Task: estimate the vdW-DF-C09 result for CoNi2Cu2 (I4/mmm, no. 139).
Answer: magnetic moment 0.5 μ_B/atom

Task: estimate the DFT-PBEsol result for Pb2SeTe (Pmc21) (+3% biaxial strain in the (100) plane, other dimensions held) (remark: doubtful).
Answer: E(ε) − E(0) 12.20 meV atom⁻¹

Task: estimate the DFT-PBE result for CoNiCu (P3m1, no. 156).
Answer: magnetic moment 0.7 μ_B/atom

Q: What does PBE+D3(BJ) give for ZrSnS2Se2 (P2/m, no. 10) (+1.5% (100) biaxial strain)?
A: The volume is 24 Å3/atom.

Task: estimate the DFT (r2SCAN) result for PtBiSb (R3, no. 146) (-1% (0001) biaxial strain).
Answer: lattice strain perpendicular to the (0001) planes 1.036 %

Task: estimate the DFT (LDA) result for CoAl2 (Cmmm) (at 5 GPa).
Answer: a-axis length 4.069 Å, cell length b 12.09 Å, lattice constant c 2.898 Å, density ρ 5.261 g/cm³, mean nearest-neighbour distance 2.429 Å and minimum distance from Co to its nearest neighbors 2.411 Å

Q: What does DFT-PBE give for VNbO4 (I-4m2, no. 119)?
A: The DOS within ~0.2 eV of E_F is 0.551 states/eV per atom, the spin polarization ratio near the Fermi energy is 89.75 % and the maximum site-projected spin moment is 1.667 μB.

Q: What does DFT-PBEsol give for CdMnTe2 (R3m, no. 160) (remark: not the ground state)?
A: The magnetic moment is 1.2 μ_B/atom.

Task: estimate the DFT-PBEsol result for sulvanite-type Cu3NbS4.
Answer: calculated smallest valence-to-conduction band gap at the same k-point 2.092 eV

Task: estimate the MS2 result for InAs (F-43m, no. 216) (at 3 GPa).
Answer: calculated smallest valence-to-conduction band gap at the same k-point 0.218 eV
As measured, InAs (F-43m) at ambient pressure has a band gap of 0.35 eV (bulk).

Task: estimate the PBE+D3(BJ) result for ordered Sb2S1.5Se1.5 (Pm, no. 6).
Answer: volume 25 Å3/atom

Task: estimate the PBE+D3(BJ) result for ordered Mg0.5Zn0.5O (P3m1, no. 156) (-2% [0001] uniaxial strain).
Answer: E(ε) − E(0) 1.654 meV atom⁻¹ and uniaxial stress (tension positive) -1.893 GPa

Q: What does DFT-PBE give for MgO (Fm-3m) (-3% uniaxial strain along [111])?
A: The a-axis length is 4.226 Å, the density ρ is 3.551 g/cm³, the mean nearest-neighbour distance is 2.113 Å, the minimum distance from Mg to its nearest neighbors is 2.113 Å, the longest Mg–X distance (X = first-shell neighbor) is 2.113 Å and the mean transverse normal strain is 0.501 %.
As measured, unstrained MgO (periclase, Fm-3m) has a = 4.2 Å (fully sintered) and a density of 3.58 g/cm³ (298 K).

Q: What does rev-vdW-DF2 give for VSiCSn (P3m1, no. 156)?
A: The volume is 18 Å3/atom.

Q: What does DFT-PBEsol give for CsCl-type CaHg (Pm-3m, no. 221)?
A: The DOS within ~0.2 eV of E_F is 0.558 states/eV per atom, the average Fermi velocity is 7.893 10⁵ m/s, the free-carrier plasma energy averaged over all directions is 6.392 eV and the ρ_0λ averaged over transport directions is 10.60 10⁻¹⁶ Ω m².

Q: What does DFT-PBEsol give for TiSiO4 (P63mc)?
A: The enthalpy of formation is -3.0 eV atom⁻¹.